First-principles data

Bi4ZrTi2O12 (Aea2, #41) | DFT-r2SCAN | mass density 7.80 g/cc | energy relative to competing phases 33 meV atom⁻¹ | cohesive energy E_c 5.38 eV/atom
YBr4O(ClO2) (P-1) | r²SCAN+rVV10 | mass density 3.97 g/cc | energy relative to competing phases 225 meV atom⁻¹ | cohesive energy E_c 3.20 eV/atom
BiSbS3 (P21/m, #11) | DFT-r2SCAN | mass density 5.43 g/cc | energy relative to competing phases 19 meV atom⁻¹ | cohesive energy E_c 3.08 eV/atom
NaGaH4 (sodium gallium hydride) (Cmcm, #63) | r²SCAN+rVV10 | mass density 2.12 g/cc | energy relative to competing phases -15 meV atom⁻¹ | cohesive energy E_c 2.42 eV/atom